{"compound": "In3BN2P2", "space_group": "P-4m2, tetragonal", "method": "r2SCAN", "density of states within about 0.2 eV of the Fermi level [states/eV per atom]": 0.094, "shear modulus (Hill average) [GPa]": 53.88, "Young's modulus (Hill average) [GPa]": 140.2, "elastic constant C11 [GPa]": 189.2, "elastic constant C12 [GPa]": 60.24, "elastic constant C13 [GPa]": 92.83}
{"compound": "MgHfZnGa", "space_group": "Pmmm, orthorhombic", "system": "+0.75% (010) biaxial strain", "method": "HSE06", "density of states within about 0.2 eV of the Fermi level [states/eV per atom]": 0.261, "mean Fermi velocity [10⁵ m/s]": 7.508, "energy relative to the unstrained cell [meV/atom]": 1.099, "mean in-plane stress, positive in tension [GPa]": 1.320}